* SiSe₂ in P3̄m1, #164: DFT-LDA relative energy E_rel (reference: Ibam structure) -0.410 meV atom⁻¹
* ZnSiO₃ in Ibam, #72, starting from the C2/c structure: DFT (PBEsol) (remark: doubtful: it includes the strain energy of another functional's geometry) relative energy E_rel (reference: Ibam structure) -0.040 meV atom⁻¹